a free-standing (100) film of 8 cation layers cut from tetragonal (P42/nmc) ZrO2, indexed on a 3.6 × 3.6 × 5.2 Å cell, at +1.5% biaxial strain, bare by r2SCAN+rVV10 (remark: not checked against measurements; it may have no barrier to the lower form; only metastable) → spacing between cation layers 1 and 2 (counted from the surface, mean of both faces) 1.458 Å, spacing between cation layers 2 and 3 (counted from the surface, mean of both faces) 1.982 Å, spacing between cation layers 3 and 4 (counted from the surface, mean of both faces) 1.671 Å, spacing between cation layers 4 and 5 (counted from the surface, mean of both faces) 1.893 Å
Li dissolved interstitially in a-SiCN:H with 39% H, EF − E_VBM = Eg/2 by HSE06 on r2SCAN geometries (remark: not checked against measurements; the glass is a bond-switching model) → most stable charge state 1 e
a-Si3N4 with 4.3 NH2/nm² and 4.3 NH/nm², F atom (bonded to Si of the surface; the higher in binding energy of 2 such) of reacted F2 (split into 2 × F (on Si)), coverage 0.86 × 10¹⁴ cm⁻² by r2SCAN on r2SCAN+rVV10 geometries (remark: one small patch, and a learned potential made the glass; the surface is metastable, as it has a lower form; other products may be lower) → Bader charge of F (ground state) -0.86 e, Bader charge of F (with the core hole, counting its charge) -0.04 e, adsorbate's gain of Bader electrons with the core hole (which overstates the charge transfer) 0.17
Cu(111) (clean surface), reaction AlMe2(OiPr) → C5H12AlO* + H* (by C-H scission; AlMe2(OiPr) = isopropoxodimethylaluminium) at a full inhibitor layer of butanethiol (bound by BuSH → C4H9S* + ½ H2; 6.1 per nm²), less one molecule per cell,, surface cell area 1.48 nm², p = 10 Pa by transition-state theory on rev-vdW-DF2//r2SCAN+rVV10 (remark: not checked against measurements; an unconfirmed saddle; assumes that the H is carried off; the inhibitors move aside, over an unknown barrier; with estimated vibrations) → log10 of the net rate per site in s⁻¹, ignoring competing reactions (150 °C) -10.7, log10 of the net rate per site in s⁻¹, ignoring competing reactions (250 °C) -9.0, log10 of the net rate per site in s⁻¹, ignoring competing reactions (350 °C) -7.7
scission of chemisorbed SiH3 into adsorbed SiH2 and adsorbed H on CsCl-type RuSi(110) with Ru/Si termination by optB88-vdW//rev-vdW-DF2 (remark: not checked against measurements) → reaction energy (each species adsorbed separately) 0.30 eV
RuAl(110) (clean surface), Si atom (in F3Si; bonded to 3 F, and to Ru of the surface) of reacted SiF4 (split into F3Si (on Ru) and F (on Al and Ru)), coverage 1.00 × 10¹⁴ cm⁻² by RPBE ΔSCF on r2SCAN+rVV10 geometries (remark: not checked against measurements; other products may be lower) → core-level Si 2p3/2 binding-energy shift (relative to Si bonded to 4 F in gaseous SiF4, after adding the adsorbate-free surface's work function) -5.66 eV
As on Ga's site with added H near the interface of Al2O3 on As-terminated In0.5Ga0.5As(001), depth 8.3 Å in the In0.5Ga0.5As, upper As-terminated (001) face against Al2O3, interface 1 by TASK (remark: one site in one model; shallow levels aren't counted; the passivant doesn't stay bonded at the defect) → stable charge with the Fermi level at the VBM of In0.5Ga0.5As 1 e, stable charge with the Fermi level at the CBM of In0.5Ga0.5As -1 e
diamond cubic Si, O in an interstitial position, charge 0, C2 symmetry, local vibrational mode: the highest of 2, an asymmetric Si-O-Si stretch by r2SCAN meta-GGA → isotope shift of the harmonic wavenumber (¹⁸O in place of ¹⁶O at the defect's O) -53.2 cm-1